Computed values

At the DFT (r2SCAN) level, Am2 Fe2 O3 Se2 [I4/mmm] shows a magnetisation μ_0M of 0.31 T and a spin polarization at the Fermi level of 100 %.
At the DFT (r2SCAN) level, Cu1 Mg1 Y4 [F-43m] shows a magnetisation μ_0M of 0.029 T and a spin polarization at the Fermi level of -14 %.
According to DFT (r2SCAN), Rh1 Sn2 Y3 [Pnma] has a magnetisation μ_0M of 0.023 T and a spin polarization at the Fermi level of 35 %.
At the DFT (r2SCAN) level, B1 Pd2 Rh4 Sc2 [I4/mmm] shows a magnetisation μ_0M of 0.10 T and a spin polarization at the Fermi level of 0.0 %.